Computed values

compound	symmetry	system	theory	result
SrB2S4	P2/m, no. 10	As(S) defect (site 1 of 2), 1 in 16	r2SCAN	cell spin magnetic moment 1 Bohr magnetons; largest local spin magnetic moment μ_spin 0.352 Bohr magnetons
NaBeP (11-20)	P-6m2, no. 187	9.1 Å film	HSE06	average nearest-neighbor distance ⟨dNN⟩ 2.287 angstrom; geometric slab thickness excluding atomic radii 7.859 angstrom; shortest interatomic contact 1.944 angstrom